When one impact of a neutral 25 eV Ar atom on Cl-terminated Si(100)-(2×1) with 3.4 Cl per nm² replaced by F (normal incidence, impact parameter 1.55 Å to F (1.5 Å above the top) and 1.89 Å to Si (at the top), slab at 0 K, at the instant of peak force on the projectile) is calculated with RPBE on r2SCAN geometries (remark: not checked against measurements; one trajectory, not a mean), the potential energy (relative to the slab at rest and the projectile far away) is 13.45 eV.